Computed values

hexagonal ZnIrNb (P-6m2) by vdW-DF3-opt1 -> calculated E_gap 0.0 eV